Calculated properties

Calculations on a two-dimensional (2D) nanosheet of SnSb2S2Te2 (R3m) (2-layer slab) with optB88-vdW (remark: doubtful) yield an electron affinity χ of 3.44 eV. Calculations on ordered InP0.5As0.5 (R3m) with PET-OMAD-S (machine-learned potential) yield a ΔHf of -0.19 eV atom⁻¹. With MACE-MPA-0 (machine-learned potential), we obtain for PdPtSi2 (Pmn2_1) a ΔHf of -0.63 eV atom⁻¹. With PBE+D3(BJ), we obtain for MgZnTe2 (P3m1) (remark: doubtful: it includes the strain energy of another functional's geometry) a ΔHf of -0.57 eV atom⁻¹. Calculations on Sc2Ge2S5 (P-3m1) with SCAN (remark: doubtful: it includes the strain energy of another functional's geometry) yield a ΔHf of -1.25 eV atom⁻¹. With PBE, we obtain for a neutral vacancy on the Pt sublattice (V_Pt) in PtPd2 (I4/mmm) (27-atom cell, Pt-rich growth conditions) an E_form of 1.22 eV. Calculations on the L11 PtAg (10-10) surface (6.5 Å thick film) with PBE yield a vacuum work function of 4.99 eV. With PBEsol, we obtain for Ti2TaVSi8 (C222) a volume per atom of 13.6 Å3/atom. Calculations on the (110) surface of Ge2N2O (Cmc21) (4.9 Å film) with vdW-DF-cx yield an ionisation energy of 6.57 eV. Calculations on a sheet of Sb2Te3 (Pnma) (1 layer) with revPBE+D3(BJ) yield an ionisation energy of 4.61 eV. With revTPSS, we obtain for the Al4P2AsSb (11-20) surface (R3m) (4.1 Å thick film) an ionisation energy of 5.72 eV. With PET-OMat-S (machine-learned potential), we obtain for the CoAuSi4 (11-20) surface (R-3m) (5.9 Å thick film) a surface energy γ of 1.01 J m-2. Calculations on the ordered Sn0.25Si0.25Ge0.5 (11-20) surface (P3m1) (4.1 Å thick hydrogen-passivated film) with LDA yield an ionisation energy of 5.58 eV. With HSE03, we obtain for the InBNP (11-20) surface (P3m1) (8.4 Å thick film) a calculated E_gap of 0.92 eV. With SCAN, we obtain for the Ga2AlPAs2 (11-20) surface (P3m1) (7.9 Å thick film) an electron affinity χ of 4.13 eV. Calculations on Al2TaNbO8 (Cm) with SevenNet-l3i5 (machine-learned potential) yield a highest Γ-point phonon frequency of the simulation cell of 937.1 cm^-1. With r²SCAN, we obtain for HfNbGe4 (F222) an electronic density of states near the Fermi level (within about 0.4 eV) of 0.296 states/eV per atom. Calculations on a neutral K-on-Rb antisite in RbKSn2O3 (R-3m) (under +1% of biaxial strain in the (0001) plane (on the ordered crystal's own axes), 28-atom cell) with LAK yield a calculated largest gap near EF of 1.411 eV and a calculated ε(lowest unoccupied) − ε(highest occupied) of 1.411 eV. Experiment gives undoped Se (P3121) a band gap of 1.8 eV (298 K). With PBE+D3, we obtain for S at a substitutional site (S_Se) in gray selenium (substitution level 1/27) a calculated largest gap near EF of 0.857 eV and a calculated ε(lowest unoccupied) − ε(highest occupied) of 0.857 eV. Calculations on a two-dimensional (2D) nanosheet of Mo3S4SeTe (Cm) (3-layer slab) with r2SCAN+D3(BJ) yield a CBM effective mass of 0.52 m_e. In experiments on Cu (Fm-3m), the mean surface energy is 1.65 J/m² (solid-vapour). With LDA (VWN), we obtain for the (110) face of Cu (copper) (7.5 Å thick film) (remark: doubtful: it includes the strain energy of another functional's geometry) a surface energy γ of 2.12 J m-2. Calculations on a neutral vacancy on the W sublattice (V_W) in WRh3 (P6_3/mmc) (+1% biaxial (0001) strain, 24-atom supercell, Rh-rich conditions) with PW91 (remark: doubtful: it includes the strain energy of another functional's geometry) yield an E_form of 1.77 eV. Calculations on Ge substituting for Al (site 2 of 2) in ScAlN2 (C2/m) (1 in 6) with PET-OMAD-S (machine-learned potential) yield a substitution energy of 3.39 eV. Calculations on SnSi7 (Fmm2) with PBE yield a cell length a of 7.942 angstrom, a unit-cell edge length b of 7.949 angstrom, a lattice constant c of 11.19 angstrom, a theoretical density of 2.964 g/cm^3, a mean nearest-neighbour distance of 2.398 angstrom and an average distance from Sn to its 4 nearest neighbors of 2.579 angstrom.